diffusion of the interstitial N along the (111) twin boundary in MnP-type NiSi | RPBE (remark: not checked against measurements) | defect segregation energy with respect to bulk NiSi (negative = bound): -0.95 eV